Calculated properties

Formula & Space group & System & Method & Density of states within about 0.4 eV of the Fermi energy [states/eV per atom] \\
\hline
HfCuGe2 & P4/nmm & Ti substituting for Hf, 1 in 8 & PBEsol & 0.378 \\
Cu$_6$InO$_8$ & Fm$\bar{3}$m & C$_\text{O}$ defect, 12.5% C-doped & rMS-RPBEl & 0.384 \\
Ti$_4$VGe$_3$ & C2/c & - & r2SCAN+rVV10 & 0.764 \\
Zr$_2$Ta$_3$C$_5$ & C2/m & N$_\text{C}$ defect (site 3 of 3), on 1 of 15 sublattice sites & r2SCAN-L & 0.251 \\